Task: estimate the PBEsol result for the band of the Si-O stretch of OH bonded to Si and Zn (one mode per cell) at the reacting site before the step Zn-O-H* + Hf(NMe2)4 → Zn-O-Hf(NMe2)3* + HNMe2 (earlier: ZnMe2 binds at O-H and loses Me as CH4, then H2O replaces the grafted group's Me with OH, releasing CH4) on α-cristobalite SiO2(101) with 4.9 single silanols per nm² (1.6 nm² cell) (remark: such values missed their lab check in r2SCAN+rVV10).
Answer: harmonic frequency 841 1/cm